Computed values

At the r2SCAN+rVV10 level, a Pca2_1 Hf0.5Zr0.5O2 (111) slab in vacuum (6 cation layers) (polar axis c, Hf and Zr in alternate planes, with 1 × (OH⁻ added on the positive face and H⁺ added on the negative face), doped with 1 La for Hf and 1 interstitial H per 45 Å² cell, dopants in the outermost cation layer at the polarization's negative face) (remark: not checked against measurements) shows a dopant solution energy (H2O and hexagonal La2O3 consumed, monoclinic HfO2 formed) of -1.921 eV per La.
At the HSE06 ΔSCF on r2SCAN+rVV10 geometries level, a Si atom (bonded to 3 H and Si; 2.5 Å above the adsorbate-free surface's top heavy atom) of intact adsorbed Si2H6 on bare (0001)-oriented β-Si3N4 surface (adsorption density 0.67 nm⁻²) (remark: its lab check passed, but had no case like this; the surface is metastable, as it has a lower form; at best metastable, as a reacted form is lower) shows a Si 2p3/2 BE (vs. E_vac of the adsorbate-free surface, one-point calibration to experiment) of 106.10 eV and a ΔBE(Si 2p3/2) vs. the substrate peak of -0.71 eV.
At the G0W0@ωB97X-D3(BJ)//ωB97X-D3(BJ) level, gaseous MgCp2(NH3) (name: amminebis(cyclopentadienyl)magnesium) (remark: not checked against measurements) shows a BE of occupied level 2 (levels counted from the highest, degeneracies grouped) of 7.7 eV, a BE of occupied level 3 (levels counted from the highest, degeneracies grouped) of 8.3 eV, a BE of occupied level 4 (levels counted from the highest, degeneracies grouped) of 8.5 eV, a BE of occupied level 5 (levels counted from the highest, degeneracies grouped) of 12.5 eV, a BE of occupied level 6 (levels counted from the highest, degeneracies grouped) of 12.5 eV and a BE of occupied level 7 (levels counted from the highest, degeneracies grouped) of 12.6 eV.
At the LDA on r2SCAN+rVV10 geometries level, a shorted metal-ferroelectric-metal structure of Pca2_1 Hf0.5Zr0.5O2(001) with Ti-terminated TiN(111) as top and bottom electrodes (8 cation planes thick, ordered alloy, rock-salt TiN strained to fit the film, abrupt single-domain model, polarization counted from cubic fluorite, with Zr in place of all the outermost cations at its top interface) (remark: not checked against measurements; a band edge may be pinned at the Fermi level; electrons in the film probably pin an interface's barrier; such voltages were far off in lab checks, mostly with the wrong sign) shows a built-in bias from the top-minus-bottom electron barrier difference at zero electric displacement of 0.08 V.
At the r2SCAN on HSE06 geometries level, Cl on O's site in cubic Y2O3 (Ia-3) (charge 0, spin 1/2, about C1 symmetry, nucleus: Y with 6 O at 2.27 to 2.34 Å, 3.62 Å from the atom with the most spin) shows a spin density integrated over the atom's Voronoi cell of 0.108 electrons.
At the rev-vdW-DF2 level, gaseous Pr2B12C12H72N6, the dimer of Pr(C2H12B2N)3 (C2H12B2N has SMILES [BH3-][N+]([BH3-])(C)C) (corresponding to the crystal of space group P21/c with a primitive cell of 4 formula units) shows a lowest harmonic frequency of 22 cm-1.
According to B3LYP-D4/C-PCM, the second intermediate in the aqueous cleavage of the Ge-Ge bond of Ge(OH)2F-GeH3 (a cluster model of germanium) by HF (3 further explicit waters, etchant at 1 mol/L, associative path; at this point: with the bond broken and a new group on the center) has a Ge-Ge bond distance (bond to the leaving group) of 4.286 angstrom.
According to harmonic transition-state theory on r2SCAN+rVV10//rev-vdW-DF2, the surface step Si3H8* + I* → SiH3SiH2SiH2* + HI* on the Sc/Si-terminated (010) surface of ScSi, indexed with axes c < a < b (remark: the same calculation in rev-vdW-DF2 missed its lab check on barriers; an adsorbate has partly split; the path's real top is probably higher; only an estimate, as no saddle converged) has a common logarithm of the rate constant of the back reaction in s⁻¹ per site, at 300 °C and unit coverages of 8.4.